LDA run on tetragonal Mo4Cr (#87), (1 1 0) facet, 14.6 Å film finished: work function Φ = 4.29 eV
HSE06 run on monoclinic KHO (#14), (0 1 0) facet, 3.9 Å film finished: IP = 5.21 eV
PBEsol run on orthorhombic YWN3 (#63), neutral tungsten self-interstitial, 30-atom cell, from the pure elements finished: defect formation energy = 4.18 eV
r²SCAN run on filled skutterudite BaRu4Sb12, ruthenium-site nickel, 1 in 8 finished: mean density of states in a window of roughly ±0.4 eV centred on EF = 0.443 states/eV per atom
r²SCAN run on tetragonal FePt9Cu2 (#123), neutral missing platinum atom (site 1 of 4), 48-atom cell (remark: not the ground state) finished: mean density of states in a window of roughly ±0.4 eV centred on EF = 0.800 states/eV per atom, near-EF spin polarization = -7.91 %, max. atomic spin moment ms = 3.568 μ_B
HSE06 run on MgTi5 (P-6m2), (11-20) surface, 5.8 Å film finished: mean density of states in a window of roughly ±0.2 eV centred on EF = 0.593 states/eV per atom
HSE06 run on tetragonal La4YGa5 (#123), (1 0 1) facet, 14.4 Å film finished: computed VBM–CBM gap = 0.00 eV
r²SCAN run on hexagonal ScNi3Ga2 (#194), (10-10) facet, 3.5 Å film finished: surface formation energy = 1.92 J/m2